Relaxed structures from a DFT study of the Al vacancy at the Al core of the 30° Shockley partial in AlAs (F-43m)

They can include metastable forms and reference structures, such as a clean host or a free molecule. Learned potentials proposed many of the starting structures, and made any amorphous part.

The defect in the dipole's cell (Al287As288, charge -1), relaxed in r2SCAN:
575
Lattice="21.4726 -19.6914 0.9582 20.3661 19.6914 -0.876 0 0 16.0645" pbc="T T T"
As 12.511 9.425 -0.374
Al 28.773 10.225 -0.305
Al 14.84 10.263 -0.272
As 14.852 12.736 -0.275
As 17.22 6.146 -0.2
As 24.192 6.126 -0.155
Al 26.508 6.939 -0.207
Al 19.548 6.953 -0.163
As 19.514 9.412 -0.188
As 26.466 9.399 -0.223
Al 21.837 10.221 -0.179
As 21.833 12.681 -0.155
Al 17.19 13.538 -0.186
Al 24.148 13.494 -0.18
As 21.952 2.854 -0.069
Al 17.294 3.69 -0.126
Al 24.269 3.666 -0.085
As 17.242 16.002 -0.127
As 24.168 15.954 -0.112
Al 19.579 16.818 -0.079
Al 15.245 0.419 0.046
As 12.998 -0.459 0.128
As 19.767 -0.414 0.062
Al 22.082 0.397 0.055
Al 19.903 -2.87 0.174
Al 26.896 -2.868 0.242
Al 13.016 -2.924 0.281
As 29.333 -6.959 0.392
As 31.66 -3.603 0.381
Al 10.743 -6.312 0.464
Al 31.656 -6.072 0.481
As 10.779 -3.898 0.468
As 8.402 -7.02 0.594
Al 6.101 -2.907 0.705
Al 34 -2.787 0.767
As 6.148 -0.431 0.844
Al 3.907 0.441 0.942
As 41.192 -0.405 1.004
Al 38.858 0.423 1.012
As 34.134 -0.335 1.088
As 4.237 2.884 1.196
Al 6.596 3.686 1.268
Al 34.509 3.743 1.447
As 6.653 6.146 1.372
As 34.574 6.197 1.5
As 32.203 3.032 1.641
Al 8.998 6.937 1.556
Al 11.343 10.272 1.612
As 11.443 2.821 1.666
As 13.708 6.144 1.712
Al 29.961 6.992 1.674
As 16.015 9.432 1.749
As 29.939 9.444 1.689
As 9.598 -0.616 1.755
Al 13.767 3.684 1.79
As 27.668 6.132 1.797
Al 16.039 6.968 1.788
As 22.996 9.401 1.828
Al 18.346 10.242 1.81
Al 25.313 10.21 1.793
As 18.352 12.706 1.826
As 25.299 12.67 1.813
As 18.467 2.864 1.907
As 25.432 2.854 1.933
Al 20.791 3.674 1.928
Al 27.747 3.664 1.852
As 20.714 6.133 1.856
Al 23.037 6.941 1.852
Al 20.678 13.516 1.855
As 20.724 15.979 1.923
Al 23.047 16.805 1.915
As 30.032 -0.439 1.992
Al 21.051 -15.992 2.142
As 16.315 -0.412 2.111
As 23.254 -0.423 2.078
Al 11.788 0.405 2.055
Al 18.624 0.411 2.073
Al 25.563 0.397 2.064
As 18.731 -16.816 2.165
As 21.133 -13.53 2.234
Al 23.456 -12.711 2.248
As 21.076 -3.692 2.191
Al 16.44 -2.87 2.215
Al 23.396 -2.878 2.202
Al 16.513 -12.694 2.293
As 23.485 -10.251 2.281
As 16.526 -10.236 2.326
Al 18.838 -9.423 2.282
Al 25.813 -9.434 2.327
As 18.818 -6.964 2.269
As 25.805 -6.976 2.304
Al 14.179 -6.167 2.349
Al 21.135 -6.149 2.255
As 14.14 -3.705 2.309
As 28.09 -3.697 2.291
Al 30.415 -2.829 2.33
Al 32.169 0.671 2.281
Al 28.134 -6.149 2.376
Al 9.563 -3.019 2.394
As 30.494 -10.278 2.472
Al 11.892 -9.457 2.464
As 11.879 -7.005 2.496
As 32.831 -6.944 2.516
Al 7.242 -6.217 2.616
Al 35.17 -6.137 2.696
As 7.254 -3.762 2.664
Al 7.498 0.414 2.731
As 35.218 -3.676 2.752
Al 37.571 -2.872 2.86
As 2.81 -0.419 2.945
As 37.788 -0.418 3.042
Al 0.507 0.422 2.976
Al 35.484 0.395 3.082
As 7.82 2.824 3.261
As 35.653 2.865 3.412
Al 33.431 6.989 3.536
Al 10.189 3.594 3.606
As 10.181 6.076 3.593
As 12.51 9.42 3.643
Al 31.153 3.807 3.711
As 31.106 6.245 3.688
Al 12.511 6.945 3.698
Al 28.788 10.224 3.717
As 14.948 2.86 3.839
As 17.212 6.141 3.813
Al 26.52 6.942 3.811
As 19.511 9.415 3.822
As 26.476 9.404 3.794
Al 14.844 10.244 3.751
Al 21.836 10.228 3.834
As 14.861 12.708 3.758
Al 17.194 13.521 3.84
Al 24.159 13.508 3.832
As 28.896 2.851 3.873
Al 17.282 3.681 3.892
Al 24.283 3.668 3.936
As 24.203 6.129 3.864
Al 19.542 6.953 3.851
As 21.839 12.692 3.854
As 17.248 15.981 3.912
As 24.209 15.975 3.896
Al 19.579 16.807 3.946
As 21.966 2.858 3.95
As 22.209 -16.811 4.142
As 19.811 -0.415 4.08
As 26.702 -0.425 4.109
Al 15.09 0.411 4.084
Al 22.119 0.402 4.082
Al 29.011 0.375 4.056
Al 17.585 -15.992 4.196
Al 24.542 -15.985 4.163
As 17.609 -3.693 4.219
As 24.577 -3.697 4.231
Al 19.918 -2.871 4.193
As 12.75 -0.428 4.191
As 17.663 -13.526 4.285
As 24.622 -13.525 4.258
Al 19.975 -12.706 4.251
Al 26.956 -12.709 4.327
As 19.997 -10.243 4.286
As 26.993 -10.245 4.348
Al 15.372 -9.431 4.348
Al 22.317 -9.426 4.286
As 15.353 -6.975 4.341
As 22.304 -6.967 4.271
Al 17.661 -6.151 4.28
Al 24.63 -6.154 4.299
Al 12.957 -2.884 4.301
Al 26.904 -2.873 4.271
As 13.068 -10.257 4.441
As 29.343 -6.95 4.406
As 31.701 -3.591 4.4
Al 29.329 -9.423 4.456
Al 10.688 -6.155 4.489
Al 31.673 -6.076 4.495
As 10.644 -3.66 4.499
As 8.396 -7.007 4.614
Al 6.168 -2.902 4.713
Al 34.082 -2.85 4.782
As 6.424 -0.434 4.805
Al 4.078 0.413 4.918
Al 32.292 0.661 4.883
As 41.206 -0.42 5.053
Al 38.911 0.421 5.094
As 34.451 -0.442 5.152
As 4.261 2.869 5.197
Al 6.61 3.676 5.264
As 6.661 6.14 5.375
Al 34.572 3.752 5.463
As 34.595 6.202 5.525
Al 9.002 6.937 5.564
Al 11.344 10.272 5.628
As 11.397 2.79 5.707
As 32.297 2.979 5.699
As 13.695 6.123 5.732
Al 29.976 6.971 5.734
As 29.945 9.427 5.718
Al 13.742 3.658 5.815
As 27.674 6.13 5.82
Al 16.031 6.951 5.807
As 16.015 9.412 5.77
As 22.99 9.403 5.841
Al 18.345 10.229 5.827
Al 25.308 10.208 5.807
As 18.36 12.69 5.845
As 25.289 12.667 5.832
As 18.47 2.866 5.918
Al 20.792 3.678 5.941
Al 27.757 3.666 5.88
As 20.712 6.136 5.868
Al 23.034 6.943 5.865
Al 20.683 13.511 5.87
As 20.737 15.972 5.937
Al 23.057 16.807 5.92
As 25.445 2.851 5.958
As 16.332 -0.418 6.063
As 23.282 -0.418 6.117
As 30.324 -0.356 6.058
Al 18.633 0.412 6.057
Al 25.602 0.396 6.125
As 18.74 -16.81 6.189
Al 21.057 -15.983 6.162
As 21.084 -3.687 6.215
Al 16.439 -2.875 6.214
Al 23.406 -2.874 6.225
As 21.136 -13.522 6.251
Al 16.532 -12.688 6.313
Al 23.458 -12.698 6.265
As 16.532 -10.231 6.35
As 23.491 -10.238 6.297
Al 18.844 -9.418 6.302
Al 25.82 -9.421 6.346
As 18.822 -6.959 6.291
As 25.821 -6.959 6.32
Al 14.183 -6.175 6.349
Al 21.14 -6.145 6.275
As 14.14 -3.715 6.286
As 28.133 -3.668 6.306
Al 11.656 0.39 6.272
As 11.881 -7.016 6.443
Al 28.154 -6.13 6.392
Al 30.467 -2.794 6.351
As 30.495 -10.278 6.486
Al 11.895 -9.467 6.452
As 32.832 -6.943 6.537
Al 7.233 -6.224 6.641
Al 9.532 -3.014 6.629
Al 35.178 -6.16 6.728
As 7.226 -3.774 6.716
As 35.233 -3.703 6.8
Al 37.578 -2.874 6.895
As 2.87 -0.416 6.899
Al 0.572 0.423 6.963
Al 7.36 0.438 6.951
As 37.793 -0.415 7.11
Al 35.504 0.459 7.178
As 9.536 -0.606 7.25
As 7.777 2.857 7.296
As 35.677 2.905 7.457
Al 10.163 3.61 7.635
As 10.172 6.088 7.611
Al 33.436 6.987 7.563
As 31.144 6.14 7.72
Al 12.506 6.946 7.714
As 12.509 9.42 7.659
Al 28.773 10.22 7.729
Al 31.197 3.665 7.785
As 17.217 6.147 7.832
Al 26.509 6.935 7.829
As 19.51 9.414 7.843
As 26.466 9.396 7.807
Al 14.847 10.233 7.771
As 14.871 12.693 7.784
As 14.968 2.862 7.851
As 28.902 2.87 7.912
Al 17.29 3.692 7.904
As 24.192 6.127 7.877
Al 19.544 6.955 7.868
Al 21.833 10.224 7.852
As 21.828 12.684 7.876
Al 17.203 13.51 7.858
Al 24.144 13.497 7.851
As 17.27 15.969 7.929
As 24.163 15.958 7.92
As 21.959 2.856 7.963
Al 24.277 3.668 7.952
Al 19.602 16.806 7.965
As 19.777 -0.41 8.097
As 26.85 -0.405 8.133
Al 15.239 0.419 8.077
Al 22.097 0.4 8.098
Al 29.192 0.436 8.103
As 22.228 -16.809 8.153
Al 17.616 -15.982 8.229
Al 24.557 -15.984 8.169
As 17.592 -3.686 8.236
As 24.602 -3.681 8.246
Al 19.906 -2.867 8.207
As 12.993 -0.46 8.159
As 17.675 -13.519 8.308
As 24.629 -13.523 8.265
Al 19.986 -12.699 8.272
Al 26.964 -12.716 8.337
As 20.007 -10.238 8.304
Al 22.326 -9.419 8.304
As 22.317 -6.959 8.287
Al 17.65 -6.147 8.297
Al 24.643 -6.141 8.315
Al 13.013 -2.925 8.312
Al 26.936 -2.861 8.291
As 26.996 -10.249 8.362
Al 15.362 -9.428 8.367
As 15.337 -6.967 8.36
As 29.343 -6.949 8.425
As 31.692 -3.589 8.436
As 13.05 -10.242 8.46
Al 29.33 -9.424 8.472
Al 10.74 -6.312 8.495
Al 31.67 -6.073 8.518
As 10.775 -3.898 8.498
As 8.4 -7.024 8.625
Al 6.097 -2.903 8.736
Al 34.071 -2.847 8.806
As 6.144 -0.429 8.876
Al 3.903 0.443 8.976
As 34.333 -0.409 9.128
As 41.297 -0.423 9.061
Al 39.003 0.419 9.099
As 4.233 2.886 9.226
Al 6.593 3.686 9.298
As 6.652 6.146 9.403
Al 34.59 3.734 9.538
As 34.595 6.19 9.55
Al 8.997 6.936 9.588
Al 11.342 10.27 9.645
As 11.44 2.82 9.698
As 13.706 6.142 9.745
Al 29.972 6.976 9.721
As 29.942 9.432 9.716
As 9.593 -0.615 9.783
As 32.318 2.924 9.843
Al 13.765 3.683 9.822
As 27.671 6.133 9.831
Al 16.039 6.961 9.827
As 16.017 9.422 9.797
Al 18.347 10.234 9.85
Al 25.309 10.213 9.821
As 25.296 12.672 9.842
As 18.463 2.865 9.935
Al 27.752 3.669 9.933
As 20.709 6.135 9.885
Al 23.031 6.945 9.882
As 22.992 9.404 9.858
As 18.357 12.694 9.874
Al 20.681 13.51 9.895
As 25.441 2.852 9.965
Al 20.785 3.677 9.955
As 20.732 15.972 9.972
Al 23.052 16.803 9.957
As 16.309 -0.412 10.139
As 23.301 -0.415 10.106
Al 11.784 0.405 10.086
Al 18.616 0.412 10.099
Al 25.629 0.396 10.114
As 18.769 -16.811 10.215
Al 21.078 -15.984 10.181
As 21.088 -3.685 10.221
Al 16.438 -2.87 10.245
Al 23.41 -2.87 10.234
As 30.3 -0.377 10.231
As 21.147 -13.522 10.269
Al 16.531 -12.692 10.335
Al 23.467 -12.703 10.281
As 23.494 -10.241 10.313
Al 18.844 -9.418 10.315
As 18.824 -6.959 10.3
As 25.819 -6.961 10.337
Al 21.142 -6.143 10.286
As 14.138 -3.706 10.339
As 28.123 -3.671 10.333
As 16.532 -10.233 10.361
Al 25.821 -9.423 10.361
Al 14.178 -6.167 10.381
Al 28.15 -6.131 10.412
Al 9.561 -3.017 10.424
Al 30.463 -2.828 10.42
As 30.492 -10.28 10.505
Al 11.891 -9.456 10.495
As 11.877 -7.004 10.525
Al 32.551 0.555 10.524
As 32.828 -6.947 10.557
Al 7.239 -6.212 10.643
Al 35.173 -6.16 10.74
As 7.251 -3.758 10.694
As 35.228 -3.709 10.808
Al 7.496 0.415 10.764
Al 37.582 -2.899 10.903
As 2.835 -0.423 10.995
Al 0.539 0.419 11.047
As 37.892 -0.454 11.087
Al 35.622 0.369 11.134
As 7.818 2.824 11.293
As 35.711 2.856 11.496
Al 10.188 3.593 11.639
As 10.181 6.076 11.626
Al 33.426 6.997 11.575
As 31.113 6.222 11.72
Al 12.51 6.945 11.731
As 12.509 9.42 11.677
Al 28.782 10.234 11.736
Al 26.512 6.95 11.84
As 26.472 9.411 11.82
Al 14.841 10.247 11.794
As 14.857 12.712 11.808
As 14.946 2.86 11.87
As 28.9 2.86 11.93
Al 17.281 3.679 11.925
Al 31.184 3.775 11.878
As 17.213 6.138 11.851
As 24.196 6.132 11.888
Al 19.542 6.951 11.886
As 19.514 9.411 11.861
Al 21.838 10.225 11.87
As 21.843 12.688 11.893
Al 17.191 13.519 11.883
Al 24.161 13.506 11.867
As 24.214 15.972 11.935
As 21.956 2.858 11.972
Al 24.271 3.671 11.96
As 17.242 15.977 11.966
Al 19.574 16.804 11.99
As 19.805 -0.416 12.098
Al 15.087 0.411 12.114
Al 22.111 0.402 12.09
As 22.221 -16.811 12.187
Al 17.616 -15.982 12.248
Al 24.549 -15.985 12.202
As 17.609 -3.693 12.248
Al 19.918 -2.871 12.22
As 12.748 -0.427 12.223
As 26.78 -0.407 12.15
As 17.679 -13.518 12.325
As 24.624 -13.525 12.293
Al 19.987 -12.699 12.287
As 20.004 -10.237 12.32
Al 22.323 -9.421 12.318
As 22.309 -6.962 12.302
Al 17.661 -6.15 12.31
Al 24.635 -6.146 12.332
As 24.586 -3.689 12.261
Al 12.956 -2.883 12.332
Al 26.915 -2.858 12.316
Al 29.124 0.394 12.27
Al 26.956 -12.71 12.36
As 26.99 -10.247 12.381
Al 15.372 -9.428 12.381
As 15.353 -6.972 12.372
As 29.332 -6.958 12.442
As 13.067 -10.249 12.469
Al 29.324 -9.427 12.489
Al 10.687 -6.151 12.518
Al 31.656 -6.08 12.537
As 10.643 -3.657 12.529
As 31.662 -3.615 12.476
As 8.393 -6.999 12.638
Al 6.171 -2.902 12.749
Al 34.001 -2.74 12.73
As 6.434 -0.435 12.844
As 33.991 -0.263 12.812
Al 4.089 0.411 12.966
As 41.196 -0.423 13.11
Al 38.894 0.417 13.167
As 4.266 2.868 13.236
Al 6.613 3.676 13.299
As 6.662 6.14 13.408
Al 34.435 3.754 13.489
As 34.588 6.208 13.552
Al 9.003 6.939 13.597
As 32.276 2.741 13.724
As 11.399 2.791 13.74
Al 29.96 7.004 13.739
As 29.936 9.454 13.734
Al 11.344 10.276 13.661
Al 13.744 3.659 13.848
As 13.696 6.124 13.766
As 27.662 6.145 13.843
Al 16.031 6.953 13.843
As 16.015 9.416 13.808
Al 25.31 10.208 13.839
As 18.469 2.864 13.949
Al 27.727 3.678 13.912
As 20.713 6.133 13.901
Al 23.035 6.941 13.896
As 22.993 9.4 13.875
Al 18.347 10.23 13.864
As 18.36 12.691 13.885
As 25.293 12.666 13.865
Al 20.685 13.509 13.906
As 25.417 2.853 13.975
Al 20.79 3.675 13.97
As 20.738 15.971 13.975
Al 23.058 16.806 13.956
As 16.331 -0.418 14.093
As 23.242 -0.425 14.122
Al 18.632 0.41 14.082
Al 25.55 0.392 14.11
As 18.754 -16.815 14.24
Al 21.064 -15.985 14.207
As 21.077 -3.691 14.243
Al 16.44 -2.875 14.244
Al 23.396 -2.878 14.25
As 30.476 -0.288 14.187
As 21.137 -13.524 14.288
Al 16.52 -12.687 14.344
Al 23.457 -12.702 14.3
As 23.486 -10.243 14.33
Al 18.841 -9.418 14.333
As 18.819 -6.96 14.322
Al 21.136 -6.148 14.305
As 14.141 -3.712 14.317
As 28.11 -3.685 14.344
Al 11.66 0.391 14.306
As 16.53 -10.228 14.381
Al 25.814 -9.428 14.379
As 25.81 -6.97 14.353
Al 14.183 -6.171 14.38
Al 28.139 -6.136 14.426
Al 30.402 -2.696 14.397
As 30.495 -10.278 14.518
Al 11.892 -9.458 14.479
As 11.881 -7.008 14.472
As 32.825 -6.941 14.57
Al 7.236 -6.225 14.672
Al 35.145 -6.084 14.737
As 7.231 -3.776 14.749
Al 9.536 -3.014 14.663
As 35.162 -3.599 14.787
Al 37.519 -2.832 14.907
As 2.861 -0.418 14.939
Al 0.558 0.418 15.01
Al 7.368 0.438 14.988
Al 35.15 0.517 15.035
As 37.545 -0.363 15.074
As 9.542 -0.607 15.287
As 7.781 2.858 15.331
As 35.615 2.917 15.454
Al 31.154 3.727 15.623
As 10.174 6.09 15.644
Al 33.41 6.999 15.574
Al 10.167 3.612 15.669
As 31.105 6.196 15.721
Al 12.509 6.951 15.746
As 14.972 2.862 15.884
As 28.868 2.854 15.906
Al 29.012 0.37 15.96
As 26.694 -0.423 16.13
As 22.23 -16.814 16.195
Al 17.567 -15.993 16.246
Al 24.558 -15.986 16.207
As 17.658 -13.528 16.336
As 24.627 -13.527 16.3
Al 19.971 -12.708 16.302
As 19.997 -10.246 16.336
Al 22.316 -9.429 16.336
As 22.303 -6.971 16.319
Al 24.627 -6.155 16.346
Al 17.649 -6.147 16.328
As 17.59 -3.687 16.268
As 24.572 -3.7 16.278
Al 26.962 -12.72 16.37
As 26.992 -10.255 16.395
Al 15.358 -9.425 16.396
As 15.336 -6.965 16.392
As 13.045 -10.231 16.488
Al 29.325 -9.429 16.503
